r²SCAN+rVV10 run on amorphous SiO2 with 4.1 OH per nm², reaction O-H* + O-SiHMe(OEt)* → (O)2SiHMe* + EtOH (later ligand exchange; following O-H* + SiHMe(OEt)2 → O-SiHMe(OEt)* + EtOH; the grafted Si is bonded to one O of the surface), 1.45 nm² cell (remark: one patch of a glass that a learned potential made; the reference surface relaxed to a lower form; charges from the smooth valence density) finished: Bader charge on the reacting Si atom in the transition state = 2.98 e
r²SCAN+rVV10 run on 4H-SiC(11-20), bare, etch step Br2(g) → Br (on 1 C and 1 Si) + Br (on 1 Si) (Br2 breaking its Br-Br bond), A = 1.07 nm² per surface cell finished: Bader charge of the reacting Si atom at the transition state = 2.77 e, Bader charge of the reacting C atom at the transition state = -2.41 e